| Compound | Symmetry | System | Theory | Remark | Result |
|---|---|---|---|---|---|
| hexafluorobutadiene adsorbed on TiN(111), with a full layer of NH in the places of the next N | - | coverage 1.08 per nm², intact | rev-vdW-DF2 | not checked against measurements; an idealized termination | adsorbate binding energy Eb (more negative = stronger binding) -0.34 eV |
| the reaction NbCp(CO)4* → Nb(CO)4* + (Cp)* on Si-terminated NbSi2(10-12) | - | - | rev-vdW-DF2 | the barrier may be far too high, as the path may not begin at the reactant's lowest pose | length of the breaking Nb-C bond in the transition state 2.74 Å; magnitude of the imaginary frequency at the transition state in the rigid-slab approximation 50 cm-1; net charge on the adsorbate at the saddle point (Bader partitioning) -1.43 e; ZPE correction to Ea,fwd -0.07 eV |
| amorphous Al2O3 with 7.2 OH per nm² | - | B atom (bonded to 3 C, and to O of the surface) of intact adsorbed BMe3, coverage 0.90 per nm² | PBEsol ΔSCF on r²SCAN+rVV10 geometries | not checked against measurements; one small patch, and a learned potential made the glass; the surface is metastable, as it has a lower form | core-level B 1s binding-energy shift (relative to B bonded to 3 C in gaseous BMe3) -2.12 eV |
| free-standing (001) slab of polar orthorhombic (Pca21) Hf0.5Zr0.5O2 with 6 cation layers | - | polar axis c, Hf and Zr in alternate planes, with 2 × (OH⁻ added on the positive face and H⁺ added on the negative face) per 26 Å² cell, faces named by its polarization as cut | r²SCAN+rVV10 | not checked against measurements; the film left that phase as it relaxed, and what it became depends on the search | Δd_1,2/d_bulk (cation layers counted from the positive-polarization face) 4.0 %; Δd_2,3/d_bulk (cation layers counted from the positive-polarization face) 3.0 %; Δd_3,4/d_bulk (cation layers counted from the positive-polarization face) 3.5 %; Δd_4,5/d_bulk (cation layers counted from the positive-polarization face) 3.0 %; Δd_5,6/d_bulk (cation layers counted from the positive-polarization face) 4.0 % |
| bare Cu(111) | - | tetrakis(dimethylamido)hafnium adsorbed on a full inhibitor layer of (dimethylamino)dimethyl(octyl)silane (bound by SiMe2(nOct)(NMe2) → SiC12H28N* + ½ H2; 1.3 per nm²), 1.48 nm² cell | transition-state theory on r²SCAN+rVV10 | not checked against measurements; with estimated vibrations | Arrhenius activation energy of molecular desorption at 250 °C 0.64 eV; log10 of the pre-exponential for desorption of the adsorbed molecule without reaction, in s⁻¹, at 250 °C 19.1; base-10 logarithm of the rate constant for desorption of the intact molecule in s⁻¹ at 150 °C 11.4; base-10 logarithm of the rate constant for desorption of the intact molecule in s⁻¹ at 250 °C 12.9 |
| SiO2 on Si0.75Ge0.25(001) strained to Si | - | Si atom (bonded to 1 Ge at 2.38 Å and 2 Si at 2.39 to 2.44 Å; 2.1 Å from the defect's centre; 3.7 Å into the Si0.75Ge0.25 from the interface) at a Si vacancy (charge 0; 4.8 Å into the Si0.75Ge0.25 from the interface) in a stack | HSE06 ΔSCF | atoms' shifts narrowly missed their lab check; one small model of the interface; the alloy is an ordered stand-in; the frozen core made Si's shifts 12% too large in test molecules | XPS binding-energy shift of Si 2p from the same atom's defect-free value 0.14 eV |
| Au single atom on freestanding graphene with a one-hexagon pore whose 6 edge atoms are singly passivated by F | - | - | HSE06+rVV10 on r²SCAN+rVV10 geometries | the same calculation in r2SCAN+rVV10 missed its lab check | energy of the transition state for crossing the sheet, with the free atom as zero 1.70 eV; ΔETS for passing through the sheet (ref. adatom on pristine sheet) 2.00 eV |
| hydroxylated (-111) surface of monoclinic HfO2 with 2.3 terminal OH/nm² and 2.3 bridging OH/nm² | - | band of the bend of OH bonded to Hf (mixed with the torsion of OH bonded to Hf; the lower in wavenumber of 2 such; one mode per cell) at the reacting site after the step Mo(CO)6 → Mo(CO)5* + CO, cell covering 1.3 square nanometres | r²SCAN+rVV10 | not checked against measurements; the product may have lower forms; less sure, as it couples to atoms that were held | integrated IR absorption intensity per cell, polarised along the surface normal 13 km/mol |
| gas-phase EI fragmentation pathway AsCl2Br + e⁻ → AsCl2 + Br⁺ + 2e⁻ | - | - | B2GP-PLYP-D3(BJ)//ωB97X-D3(BJ) | not checked against measurements | reaction threshold energy from thermochemistry at 0 K 14.23 eV |
| single gas-phase pair of neutral Ti and Lu atoms | - | lowest state found, V(r)/(Z_1Z_2e²/4πε_0r) | scalar-relativistic r²SCAN | not checked against measurements; r2SCAN's free Ti atom has a configuration that isn't the lowest in CCSD(T) | screening function of the repulsive pair potential at 1 Å 0.00564; screening function of the repulsive pair potential at 1.1 Å 0.00385; screening function of the repulsive pair potential at 1.2 Å 0.00264; screening function of the repulsive pair potential at 1.3 Å 0.00181; screening function of the repulsive pair potential at 1.4 Å 0.00121; screening function of the repulsive pair potential at 1.5 Å 0.000793 |
| H-covered 4H-SiC(000-1) surface with steps one bilayer high | - | reaction H* + H* → H2(g) (recombinative desorption) at two neighbouring atoms of a step's edge (Si-H and Si-H), cell cross-section 2.62 nm² parallel to the surface | HSE06-D3(BJ)//r²SCAN+rVV10 | not checked against measurements | reaction energy to the adsorbed products, before desorption 3.25 eV |
| 2H-WSe2 | P63/mmc, No. 194 | Li_i, optimal growth conditions for doping, Li at -1.67 eV on a chemical-potential scale where the pure element is 0 | r²SCAN+rVV10 with HSE06 band edges | a lower state may be missing; not checked against measurements | defect formation energy at the valence band maximum (q = +1) 0.30 eV; defect formation energy with EF halfway between the VBM and CBM 1.05 eV |